{"formula": "tetragonal Co8Si", "sg": "#139", "xc": "r²SCAN", "C11 [GPa]": 374, "C12 [GPa]": 67.3, "C13 [GPa]": 172, "C33 [GPa]": 260, "C44 [GPa]": 146, "C66 [GPa]": 35.3}
{"formula": "monoclinic Pd5CuGe", "sg": "#15", "xc": "r²SCAN", "bare Drude plasma energy [eV]": 3.94, "minimum unscreened plasma energy over polarizations [eV]": 3.39, "negative of the ratio of the real to the imaginary part of the permittivity at 633 nm": 0.40, "solar absorptance αs (opaque) [%]": 35, "VLT (10 nm film) [%]": 23, "width of the photon-energy range with hyperbolic dispersion [eV]": 0.00}
{"formula": "Rb2NpI2Br4", "sg": "C2/m", "xc": "r2SCAN+rVV10", "me*[010] [m₀]": 7.9, "electron effective mass at 24° from c* [m₀]": 41}
{"formula": "orthorhombic EuOsRhB2", "sg": "#22", "xc": "r²SCAN", "average QTAIM atomic volume of Eu [Å3]": 18.2, "average QTAIM atomic volume of Os [Å3]": 19.5, "average QTAIM atomic volume of Rh [Å3]": 18.1, "average QTAIM atomic volume of B [Å3]": 9.6}
{"formula": "orthorhombic Co2NiRh", "sg": "#51", "xc": "r²SCAN", "Co-3d N(EF) per eV per Co atom": 0.80, "Ni-3d N(EF) per eV per Ni atom": 0.94, "Rh-4d N(EF) per eV per Rh atom": 0.85}
{"formula": "monoclinic La4ZnIn", "sg": "#12", "xc": "r²SCAN", "zinc electric field gradient (Vzz) [×10²¹ V/m²]": -2.43, "η of the EFG at Zn": 0.78, "Zn quadrupolar coupling constant CQ (absolute value) [MHz]": 7.18, "highest-frequency Zn NQR line [MHz]": 1.97, "indium electric field gradient (Vzz) [×10²¹ V/m²]": 4.68, "η of the EFG at In": 0.17}
{"formula": "orthorhombic Cs3KI4", "sg": "#65", "xc": "r2SCAN + SOC", "valence-band spin splitting [meV]": 0.00, "linear-in-k valence-band spin-splitting parameter [eV Å]": 0.00, "conduction-band spin splitting Δc [meV]": 0.00, "conduction-band spin-splitting constant α [eV Å]": 0.00}
{"formula": "monoclinic Tl3Sm2HoTe6", "sg": "#12", "xc": "r2SCAN+rVV10", "Ho–Te nearest-neighbor distance [Å]": 3.07, "Sm–Te nearest-neighbor distance [Å]": 3.13, "Tl–Te nearest-neighbor distance [Å]": 3.42}
{"formula": "MnCoAl2", "sg": "P4/mmm", "xc": "r²SCAN", "ε″ (interband, 0.5 eV)": 7.9, "ε″ (interband, 0.75 eV)": 9.6, "ε″ (interband, 1 eV)": 15, "ε″ (interband, 1.25 eV)": 19, "ε″ (interband, 1.5 eV)": 19, "ε″ (interband, 2 eV)": 18}
{"formula": "monoclinic La6Si2AsTe3", "sg": "#12", "xc": "r2SCAN+rVV10", "lightness (L*)": 63, "a*": -3, "CIE 1976 b* coordinate": -4, "CIELAB chroma C*": 5}
{"formula": "trigonal Cd5O4(OH)2", "sg": "#164", "xc": "r2SCAN+rVV10", "formation energy relative to the convex hull [meV/atom]": 19, "atomization energy per atom [eV atom⁻¹]": 3.43, "ρ [g cm⁻³]": 7.17}
{"formula": "orthorhombic SnTeSe", "sg": "#62", "xc": "r2SCAN+rVV10", "ΔEf [eV atom⁻¹]": -0.23}
{"formula": "rhombohedral AgIn(SeO4)2", "sg": "#148", "xc": "r²SCAN", "B/G ratio": 2.04, "longitudinal sound velocity [km/s]": 3.67, "speed of sound (transverse waves) [km/s]": 2.00, "average sound speed v_avg [km/s]": 2.23, "T_Debye [K]": 280, "minimum lattice thermal conductivity κ_min [W/m·K]": 0.76}
{"formula": "orthorhombic Y3Au4Al4", "sg": "#71", "xc": "r²SCAN", "volume-specific absorption cross-section σ_abs/V of a small sphere in H₂O (400–700 nm) [μm²/μm³]": 17, "volume-specific absorption cross-section σ_abs/V of a small sphere in H₂O (700–1350 nm) [μm²/μm³]": 7.1}
{"formula": "Cs5PS4Cl2", "sg": "Amm2", "xc": "HSE", "calculated electronic band gap [eV]": 3.83}
{"formula": "triclinic CaMn2O4", "sg": "#2", "experiment": "CaMn2O4 (marokite, Pbcm): density = 4.64 g/cm³ (single crystal)", "xc": "r2SCAN+U", "formation energy relative to the convex hull [meV/atom]": 65, "ρ [g cm⁻³]": 4.06}